Computed values

C6H18Cl2N2O2Zn [P21]
functional: r2SCAN+rVV10
mean electron mass: 0.62 electron masses